Simulation summary

PET-MAD-S 1.6 (machine-learned potential) run on magnesium platinum carbide (Mg2Pt6C) [Fm-3m] finished: longitudinal sound velocity v_l (polycrystalline) = 3.906 km/s, polycrystalline shear wave velocity = 1.861 km/s, elastic Debye temperature θ_D = 254.2 K
PET-OMAD-S (machine-learned potential) run on rubidium sodium rhodium fluoride (Rb2NaRhF6) [Fm-3m] finished: longitudinal sound velocity v_l (polycrystalline) = 4.040 km/s, polycrystalline shear wave velocity = 2.262 km/s, elastic Debye temperature θ_D = 302.1 K